r2SCAN+rVV10 predicts that the etch step (*O)2SiF2 + Cl2(g) → (*O)SiClF2 + *OCl (Cl2 breaking the Si-O back bond; once the site has reacted with 1 HF) on amorphous SiO2 film surface carrying 4.1 fluorine atoms per nm² (bonded neighbors of one Si in the initial state: F (1.56 Å), F (1.57 Å), O (1.60 Å), O (1.60 Å), lateral cell area 1.45 nm²) (remark: one patch of a glass that a learned potential made; one site of one small amorphous model; the surface is metastable, as it has a lower form) has a TS Bader partial charge on the reacting Si atom of 3.33 e and a TS Bader partial charge on the reacting O atom of -1.49 e.
r2SCAN+rVV10 predicts that the reaction Cl(g) + H* → HCl(g) (abstraction by a radical) at a surface Si atom on hydrogen-covered 4H-SiC(11-20) (slab model with a 1.07 nm² lateral cell) (remark: other bonds change too) has a QTAIM (Bader) charge of the reacting Si atom at the transition state of 2.81 e, a QTAIM (Bader) charge of the reacting H atom at the transition state of -0.45 e and a QTAIM (Bader) charge of the reacting Cl atom at the transition state of -0.60 e.